Calculated properties

MS-B86bl run on K₃AuSe₂ (R3̄c) finished: theoretical E_g = 2.5 eV
SCAN run on TiPdAu (I4mm), -1% (110) biaxial strain finished: electronic density of states near the Fermi level (within about 0.2 eV) = 0.419 states/eV per atom, avg. Fermi velocity v_F = 4.323 10⁵ m/s, elastic strain energy = 3.874 meV atom⁻¹, mean biaxial stress (tension positive) = -4.220 GPa
DFT (PBEsol) run on ordered ZnS₀.₄Te₀.₆ (R3m) finished: theoretical E_g^dir = 0.298 eV
revM11 run on Na₂MgC₂O₆ (R3̄m) finished: theoretical E_g^dir = 11.04 eV